[r²SCAN] Bi1 In1 O4 (P2/c, #13), nitrogen substituting for oxygen (NO) (next to 2 Bi and 1 In), substituted fraction x = 1/16: calculated ε(lowest unoccupied) − ε(highest occupied) = 0.107 eV
[MACE-MPA-0 (machine-learned potential)] Cd1 S4 Yb2 (I41/amd, #141), bismuth substituting for cadmium (BiCd), substituted fraction x = 1/4: substitutional energy = -0.90 eV
[r²SCAN] Rb2MnHgCl6 (R-3), (11-20) surface, 10.9 Å film (remark: not the ground state): γ_surf = 0.15 J/m^2
[r²SCAN] Al1 Au4 Pd1 (Amm2, #38), platinum substituting for palladium (PtPd), substituted fraction x = 1/6: lattice parameter a = 4.108 Å, unit-cell edge length b = 4.020 Å, unit-cell parameter c = 11.99 Å, doped-site bond distance d_avg, averaged over the 12 nearest neighbours = 2.862 Å, volume change per atom = 0.090 %
[PBEsol] Cr1 In1 O2 (R-3m, #166): elastic stiffness c13 = 64.76 GPa, elastic stiffness c33 = 252.0 GPa, elastic stiffness c44 = 35.35 GPa, largest single-site spin moment (m_max) = 2.468 μB, Poisson's ratio (Hill) = 0.312, polycrystalline longitudinal elastic wave velocity v_l = 5.694 km s⁻¹
[HSE06] Hf3 Se8 Te2 Ti2, chlorine substituting for selenium (ClSe) (site 1 of 8) in a sheet, substituted fraction x = 1/16: workfunction = 4.93 eV
[PET-MAD-S 1.6 (machine-learned potential)] Ag1 Cu1 F6 K2 (I4/mmm, #139), neutral potassium vacancy (VK), 30-atom cell, μ_i = μ_i(pure element): E_f = 4.95 eV
[r²SCAN] Ca1 La4 Se5 (I4/m, #87), neutral carbon interstitial (C_i), periodic cell with 30 atoms: mean density of states in a window of roughly ±0.4 eV centred on E_F = 0.417 states/eV per atom